CaNi2In2(001) slab (#12), 9.7 Å thin film / r2SCAN+rVV10 / E_surf: 1.32 J/m2
Ti2Se(100) slab (#12), 6.9 Å thin film / PBEsol / E_surf: 1.07 J/m2